Sr2ZnGa2 (C2/m), (010) surface, 4.7 Å film by DFT (PBEsol) -> mean NN distance 2.731 Å, slab thickness between the outermost nuclei 3.578 Å, shortest interatomic distance 2.354 Å
Cu6Pt5Ni3Co2 (P1) by r2SCAN meta-GGA -> DOS near E_F (about ±0.4 eV) 0.685 states/eV per atom, spin polarization near the Fermi level -46.57 %, largest single-site spin moment (m_max) 2.077 Bohr magnetons, enthalpy of mixing ΔH_mix from the Cm end members CoNi4Cu3 and CoPt4Cu3 -29.99 meV/atom
anti-PbCl2-type Rb2Te, (010)-oriented surface, 5.5 Å film by DFT (PBEsol) -> electron affinity (EA) 1.07 eV [experiment: Rb2Te (phase not stated): electron affinity = 0.5 eV]
Fe9Nb2Zr (R-3m), neutral interstitial N atom, 36-atom cell by r2SCAN meta-GGA -> DOS near E_F (about ±0.4 eV) 0.769 states/eV per atom, spin polarization near the Fermi level -10.03 %, M_tot per cell 50.3 Bohr magnetons, largest single-site spin moment (m_max) 2.460 Bohr magnetons